{"compound": "Ag (metallic silver)", "space_group": "Fm3̄m, cubic", "system": "substitutional In-Mn pair (both on Ag sites), 108-site supercell, 4.11 Å apart, on lattice sites 4.11 Å apart, sharing 4 host neighbours", "method": "r2SCAN", "local magnetic moment on In [μ_B]": 0.00, "local magnetic moment on Mn [μ_B]": 4.31}